Simulation summary

crystal, space group, system, method, remark, result
Ca₂WTiO₆, "C2/m, No. 12", -, r²SCAN, -, density of states within about 0.2 eV of the Fermi level 0.340 states/eV per atom
TiBr₂Cl, "Amm2, No. 38", keeping the ZrBr₂Cl lattice, GGA-PBEsol, -, calculated band gap 0.27 eV
carbon diselenide, "Cmce, No. 64", -, LDA, -, onset of strong absorption (10 per μm) 2.225 eV; reflectance at 589 nm 32.97 %; refractive index at 589 nm 3.692; extinction coefficient at 589 nm 0.135; refractive index at 193 nm 1.524; extinction coefficient at 193 nm 0.353
LaAlS₃, "R3̄c, No. 167", "+3% uniaxial deformation along [11̄00], cell otherwise fixed", MN15, "doubtful: the cells may differ in a second way, such as a distortion that only some of them made, so their differences needn't come from the stated change", calculated band gap 4.06 eV